Calculated properties

crystal  space group  system  functional  remark  result  measured
ordered Sc0.5Ga0.5N  Fd-3m  -  PBEsol  -  theoretical density 5.762 g/cm^3; avg. NN distance r_NN 2.161 Å; lattice constant a 8.697 Å  -
MoTe2  -  sheet  LDA  -  IP 5.15 eV  -
gray Se  -  -  r2SCAN+D3(BJ)  doubtful  lattice constant a 4.325 Å  a = 4.364, c = 4.959 Å (metallic, hexagonal A8, 298 K)
SnSiO3  Cm  -  SevenNet-l3i5 (machine-learned potential)  -  formation energy -1.95 eV/atom  -
VSi  Amm2  +0.5% [001] uniaxial strain  PBE  -  V/N 13.2 Å3/atom  -
GeBiSbTe4  R3m  -  rev-vdW-DF2  -  theoretical density 6.795 g/cm^3; avg. NN distance r_NN 3.011 Å; lattice constant a 4.314 Å; lattice parameter c 41.56 Å; mean first-shell distance at the Te site 3.111 Å  -
Ga4Sb3Bi  Amm2  -  PET-OMAD-S (machine-learned potential)  -  Voigt–Reuss–Hill shear modulus 23.39 GPa; isotropic Young's modulus in the Voigt–Reuss–Hill (VRH) scheme 59.95 GPa; energy per atom referenced to the P-4m2 structure 1.11 meV/atom  -
TiWS3Se  P3m1  -  vdW-DF-cx  -  DOS(E_F) 0.339 states/eV per atom  -